We ran harmonic transition-state theory on optB88-vdW//rev-vdW-DF2 on the reaction Ir(C2H4)2(acac)* → Ir(C2H4)(acac)* + C2H4* on Ir(111) precovered with 7.4 O per nm² (1.61 nm² cell, acac: acetylacetonate) (remark: the same calculation in rev-vdW-DF2 missed its lab check on clean surfaces' barriers; may be too fast, as any rise to the separated fragments isn't counted) and found that its log10 kf(200 °C) in s⁻¹ is 5.2, its log10 kf(300 °C) in s⁻¹ is 7.0 and its log10 kf(400 °C) in s⁻¹ is 8.3. When CH3NCCH(ads) → CH3N(ads) + CHC(ads) on ScSi(010) (Sc/Si termination, cell axes c < a < b) is calculated with harmonic transition-state theory on rev-vdW-DF2 (remark: this method missed its lab check on barriers), the log10 kf(200 °C) in s⁻¹ is -0.9, the log10 kf(300 °C) in s⁻¹ is 1.6, the log10 kf(400 °C) in s⁻¹ is 3.3 and the log10 of the reverse reaction rate per site in s⁻¹ at unit coverages and 300 °C is 7.9. When the reaction CH3OH* → CH3O* + H* on Mo(110) precovered with 12.5 CO per nm² (1.12 nm² cell) is calculated with harmonic transition-state theory on r2SCAN+rVV10//rev-vdW-DF2 (remark: the same calculation in rev-vdW-DF2 missed its lab check on clean surfaces' barriers), the log10 kf(200 °C) in s⁻¹ is 8.3, the log10 kf(300 °C) in s⁻¹ is 9.1, the log10 kf(400 °C) in s⁻¹ is 9.6 and the log10 of the reverse reaction rate per site in s⁻¹ at unit coverages and 300 °C is -2.3. When the reaction HfH(cyclo[CCHCHCHCH])(NH)Cl* → HfH(NH)Cl* + cyclo[CCHCHCHCH]* on Hf/N-terminated HfN(100) is calculated with harmonic transition-state theory on r2SCAN+rVV10//rev-vdW-DF2 (remark: the same calculation in rev-vdW-DF2 missed its lab check on barriers; the saddle has no imaginary mode on a rigid slab; an earlier saddle may be higher), the log10 kf(200 °C) in s⁻¹ is 1.0, the log10 kf(300 °C) in s⁻¹ is 3.1, the log10 kf(400 °C) in s⁻¹ is 4.5 and the log10 of the reverse reaction rate per site in s⁻¹ at unit coverages and 300 °C is 11.4. When the SiH2Cl2* → SiHCl2* + H* elementary reaction on Si-terminated IrSi ((011) facet, axes b < a < c) with an F precoverage of 5.1 per nm² (1.57 nm² surface supercell) is calculated with harmonic transition-state theory on optB88-vdW//rev-vdW-DF2 (remark: the same calculation in rev-vdW-DF2 missed its lab check on clean surfaces' barriers; it may split as it lands), the log10 kf(200 °C) in s⁻¹ is 10.4, the log10 kf(300 °C) in s⁻¹ is 10.7 and the log10 kf(400 °C) in s⁻¹ is 10.9. When decomposition of adsorbed CoH(PF3)2 to adsorbed CoH(PF3) and adsorbed PF3 on Co/Si-terminated CoSi2(110) is calculated with harmonic transition-state theory on r2SCAN+rVV10//rev-vdW-DF2 (remark: the same calculation in rev-vdW-DF2 missed its lab check on barriers), the log10 kf(200 °C) in s⁻¹ is 4.3, the log10 kf(300 °C) in s⁻¹ is 5.9, the log10 kf(400 °C) in s⁻¹ is 6.9 and the log10 of the reverse reaction rate per site in s⁻¹ at unit coverages and 300 °C is -3.3. We ran harmonic transition-state theory on rev-vdW-DF2 on HCOOH* → COOH* + H* on Rh(211) with 1.7 hfac ligands per nm² preadsorbed (1.78 nm² cell, hfac: hexafluoroacetylacetonate) (remark: this method missed its lab check on clean surfaces' barriers; the layer has a lower arrangement that the search missed; the search may have missed a lower arrangement of the layer; the saddle is mainly another motion than the bond's breaking) and found that its log10 kf(200 °C) in s⁻¹ is 8.3, its log10 kf(300 °C) in s⁻¹ is 9.1, its log10 kf(400 °C) in s⁻¹ is 9.7 and its log10 of the reverse reaction rate per site in s⁻¹ at unit coverages and 300 °C is 2.7. We ran harmonic transition-state theory on RPBE//rev-vdW-DF2 on the conversion of Ru(acac)2(CO)2* to co-adsorbed Ru(acac)(CO)2* and acac* on Ru(10-15) covered beforehand with 5.9 NH per nm² (1.69 nm² cell, acac: acetylacetonate) (remark: the layer rearranges into a higher form than its reference, and a lower one may exist; the search may have missed a lower arrangement of the layer; DFT didn't follow the whole path; may be too fast, as any rise to the separated fragments isn't counted; the reactant is unbound in this method, so this means little) and found that its log10 kf(200 °C) in s⁻¹ is 4.0, its log10 kf(300 °C) in s⁻¹ is 6.0 and its log10 kf(400 °C) in s⁻¹ is 7.4. We ran harmonic transition-state theory on rev-vdW-DF2 on the reaction AlH(N(CH3)2)* → Al(N(CH3)2)* + H* on Al/Cu-terminated θ-CuAl2(101) (remark: this method missed its lab check on barriers) and found that its log10 kf(200 °C) in s⁻¹ is 6.6, its log10 kf(300 °C) in s⁻¹ is 7.8, its log10 kf(400 °C) in s⁻¹ is 8.6 and its log10 of the reverse reaction rate per site in s⁻¹ at unit coverages and 300 °C is 7.4. When the reaction Ni(iPr-amd)2* → Ni(iPr-amd)* + iPr-amd* on Al-terminated Ni2Al3(10-11) (iPr-amd: N,N'-diisopropylacetamidinate) is calculated with harmonic transition-state theory on RPBE//rev-vdW-DF2, the log10 kf(200 °C) in s⁻¹ is 8.6, the log10 kf(300 °C) in s⁻¹ is 9.5, the log10 kf(400 °C) in s⁻¹ is 10.1, the log10 of the reverse reaction rate per site in s⁻¹ at unit coverages and 300 °C is -8.9 and the log₁₀ of the surface reaction probability per collision from the gas phase at 300 °C is 0.0. When the step MoO(OH)Cl2* → MoOCl2* + OH* on the tetragonal polymorph of MoSi2, (110) facet, Mo/Si-terminated is calculated with harmonic transition-state theory on rev-vdW-DF2 (remark: this method missed its lab check on barriers), the log10 kf(200 °C) in s⁻¹ is 4.7, the log10 kf(300 °C) in s⁻¹ is 6.0, the log10 kf(400 °C) in s⁻¹ is 6.9 and the log10 of the reverse reaction rate per site in s⁻¹ at unit coverages and 300 °C is 7.3. We ran harmonic transition-state theory on rev-vdW-DF2 on the reaction Ti(N(CH3)2)2Cl2* → Ti(N(CH3)2)2Cl* + Cl* on Si-terminated C54-TiSi2(111) precovered with 5.1 I per nm² (1.36 nm² cell) (remark: this method missed its lab check on clean surfaces' barriers; the barrier may be too high, as the path starts above the reactants' lowest state; the layer rearranges into a higher form than its reference, and a lower one may exist; may be too fast, as any rise to the separated fragments isn't counted) and found that its log10 kf(200 °C) in s⁻¹ is 7.8, its log10 kf(300 °C) in s⁻¹ is 8.5 and its log10 kf(400 °C) in s⁻¹ is 9.0. When acac_ad + H2O2_ad → Hacac_ad + OOH_ad on the (111) surface of Cu (Hacac: acetylacetone (enol), acac: acetylacetonate) is calculated with harmonic transition-state theory on r2SCAN+rVV10//rev-vdW-DF2 (remark: the same calculation in rev-vdW-DF2 missed its lab check on barriers; a lower minimum lies just before the saddle), the common logarithm of the rate constant of the forward reaction in s⁻¹ per site, at 200 °C and unit coverages is 12.4, the common logarithm of the rate constant of the forward reaction in s⁻¹ per site, at 300 °C and unit coverages is 12.1 and the common logarithm of the rate constant of the forward reaction in s⁻¹ per site, at 400 °C and unit coverages is 11.8. We ran harmonic transition-state theory on rev-vdW-DF2 on the reaction acac* + CH3CH2OH* → Hacac* + CH3CH2O* on Pt(111) (Hacac: acetylacetone (enol), acac: acetylacetonate) (remark: this method missed its lab check on barriers) and found that its common logarithm of the rate constant of the forward reaction in s⁻¹ per site, at 200 °C and unit coverages is 10.3, its common logarithm of the rate constant of the forward reaction in s⁻¹ per site, at 300 °C and unit coverages is 10.7, its common logarithm of the rate constant of the forward reaction in s⁻¹ per site, at 400 °C and unit coverages is 10.9 and its log10 of the reverse reaction rate per site in s⁻¹ at unit coverages and 300 °C is 13.1. We ran harmonic transition-state theory on r2SCAN+rVV10//rev-vdW-DF2 on the decomposition of Rh(CH2CHCH2)(CO)2* to Rh(CH2CHCH2)(CO)* + CO* on CH2CHCH2-covered Al/Rh-terminated RhAl(110) at 2.0 CH2CHCH2/nm² (1.01 nm² surface supercell) (remark: the same calculation in rev-vdW-DF2 missed its lab check on clean surfaces' barriers; may be too fast, as any rise to the separated fragments isn't counted) and found that its log10 kf(200 °C) in s⁻¹ is 10.0, its log10 kf(300 °C) in s⁻¹ is 10.6, its log10 kf(400 °C) in s⁻¹ is 11.0 and its log10 of the probability of reaction per impinging gas molecule at 300 °C, provided the layer does not block it is 0.0. We ran harmonic transition-state theory on RPBE//rev-vdW-DF2 on the dissociation of adsorbed RuH(PF3) into adsorbed Ru(PF3) and H on the Al/Ru-terminated RuAl(110) surface (remark: a ligand is bound by another atom than usual; the barrier may be far too high, as the path may not begin at the reactant's lowest pose) and found that its log10 kf(200 °C) in s⁻¹ is 9.2, its log10 kf(300 °C) in s⁻¹ is 10.0 and its log10 kf(400 °C) in s⁻¹ is 10.6.